First-principles data

With vdW-DF-cx, we obtain for a Zn dopant on an In site (Zn<sub>In</sub>) (site 1 of 3) in In<sub>7</sub>PAs<sub>6</sub> (R3, #146) (substituted fraction x = 1/14) (remark: doubtful: it includes the strain energy of another functional's geometry) a substitution energy of 0.53 eV.
Calculations on a P dopant on a C site (P<sub>C</sub>) (next to 3 Mo and 3 Ti) in titanium molybdenum aluminum carbide TiMo<sub>3</sub>Al<sub>2</sub>C<sub>2</sub> (P3m1, #156) (substituted fraction x = 1/8) with PBEsol yield a substitution energy of 1.49 eV.
With LDA, we obtain for an Al dopant on a Sn site (Al<sub>Sn</sub>) (3-fold site) in SnZnSeTe (P3m1, #156) (substituted fraction x = 1/8) (remark: doubtful: it includes the strain energy of another functional's geometry) a substitution energy of -0.16 eV.
With PET-OMat-S (machine-learned potential), we obtain for a Sb dopant on a Sn site (Sb<sub>Sn</sub>) (6-fold site) in hafnium tin nitride Hf<sub>3</sub>Sn<sub>3</sub>N<sub>8</sub> (R-3m, #166) (substituted fraction x = 1/6) a substitution energy of 0.73 eV.
With PBE+D3(BJ), we obtain for a Br dopant on a S site (Br<sub>S</sub>) (next to 3 Nb) in niobium tin sulfide NbSnS<sub>4</sub> (P-3m1, #164) (substituted fraction x = 1/16) a substitution energy of -0.34 eV.
Calculations on a Br dopant on a Se site (Br<sub>Se</sub>) (next to 3 W) in WMo<sub>3</sub>S<sub>6</sub>Se<sub>2</sub> (P3m1, #156) (substituted fraction x = 1/6) with PBE+D3(BJ) yield a substitution energy of 1.21 eV.
With PBE+D3(BJ), we obtain for a Bi dopant on a Se site (Bi<sub>Se</sub>) in HfZr<sub>2</sub>S<sub>5</sub>Se (P3m1, #156) (substituted fraction x = 1/4) a substitution energy of 2.24 eV.
With PET-OMat-S (machine-learned potential), we obtain for a Cl dopant on a Se site (Cl<sub>Se</sub>) (next to 3 Nb) in NbWSe<sub>2</sub>Te<sub>2</sub> (P3m1, #156) (substituted fraction x = 1/8) (remark: doubtful: it includes the strain energy of another functional's geometry) a substitution energy of -0.93 eV.
With SevenNet-0 (machine-learned potential), we obtain for a Cl dopant on an O site (Cl<sub>O</sub>) (site 3 of 8) in ordered Sn<sub>0.5</sub>Si<sub>0.5</sub>O<sub>2</sub> (P2<sub>1</sub>, #4) (substituted fraction x = 1/16) a substitution energy of 2.77 eV.
With rev-vdW-DF2, we obtain for a N dopant on a Se site (N<sub>Se</sub>) (site 2 of 3) in ordered WS<sub>0.5</sub>Se<sub>1.5</sub> (P3m1, #156) (substituted fraction x = 1/12) a substitution energy of 0.87 eV.
Calculations on P substituting for Si in PbSi2C3 (Imm2) (1 in 10) with SevenNet-0 (machine-learned potential) yield a substitution energy of 0.15 eV.
Calculations on a C dopant on a N site (C<sub>N</sub>) (next to 3 Al and 1 Ga) in Ga<sub>4</sub>AlN<sub>3</sub>P<sub>2</sub> (Cm, #8) (substituted fraction x = 1/9) with PBEsol yield a substitution energy of 1.98 eV.
Calculations on a Sc dopant on a W site (Sc<sub>W</sub>) in a sheet of tungsten telluride (WTe<sub>2</sub>) (substituted fraction x = 1/12) with PBE (remark: doubtful) yield a substitution energy of -1.26 eV.
With r2SCAN, we obtain for a P dopant on an O site (P<sub>O</sub>) (next to 3 Cd and 3 Mg) in magnesium cadmium oxide Mg<sub>2</sub>CdO<sub>3</sub> (P-3m1, #164) (substituted fraction x = 1/12) a substitution energy of 6.94 eV.
With PET-OMAD-S+D3(BJ) (machine-learned potential), we obtain for Ga substituting for Zn in Cu2ZnSnS4 (I-42m) (1 in 4) a substitution energy of 0.45 eV.
With PBEsol, we obtain for a Lu dopant on an Y site (Lu<sub>Y</sub>) in beryllium yttrium tantalum silicide Be<sub>2</sub>YTaSi<sub>2</sub> (P-3m1, #164) (substituted fraction x = 1/4) a substitution energy of 0.16 eV.
Calculations on a Ta dopant on a Mo site (Ta<sub>Mo</sub>) in molybdenum chromium silicide MoCr<sub>2</sub>Si<sub>6</sub> (C222, #21) (substituted fraction x = 1/4) with PET-OMat-S (machine-learned potential) yield a substitution energy of 0.30 eV.
Calculations on an Al dopant on a Ga site (Al<sub>Ga</sub>) in alpha2-Ti<sub>3</sub>Ga (substituted fraction x = 1/6) with PET-MAD-S 1.6 (machine-learned potential) yield a substitution energy of 0.22 eV.
Calculations on substitutional Pb (Pb<sub>Cd</sub>) in hcp cadmium metal (+2% biaxial strain in the (0001) plane, 1/36 doping) with r²SCAN+rVV10 (remark: doubtful: it includes the strain energy of another functional's geometry) yield a substitution energy of 0.80 eV.
Calculations on a P dopant on an O site (P<sub>O</sub>) (site 3 of 3) in ordered Ge<sub>0.25</sub>Sn<sub>0.75</sub>O<sub>2</sub> (Immm, #71) (substituted fraction x = 1/16) with PBE+D3 (remark: doubtful: it includes the strain energy of another functional's geometry) yield a substitution energy of 5.52 eV.
With PET-OMat-S (machine-learned potential), we obtain for Ge substituting for Si (8-fold site) in LaMg4Si3 (P4/mmm) (1 in 12) a substitution energy of -0.34 eV.
With PET-OMat-S (machine-learned potential), we obtain for a Zr dopant on a W site (Zr<sub>W</sub>) in ordered W<sub>0.5</sub>Mo<sub>0.5</sub>N (P6<sub>3</sub>/mmc, #194) (substituted fraction x = 1/8) a substitution energy of -2.59 eV.
With revPBE, we obtain for Sn substituting for Al in AlGaH6 (Imma) (1 in 4) (remark: doubtful: it includes the strain energy of another functional's geometry) a substitution energy of 2.29 eV.
With PET-OMat-S+D3(BJ) (machine-learned potential), we obtain for a Ti dopant on an Al site (Ti<sub>Al</sub>) (site 3 of 3) in Tl<sub>3</sub>Al<sub>3</sub>Se<sub>5</sub>Te (Cm, #8) (substituted fraction x = 1/9) a substitution energy of 0.53 eV.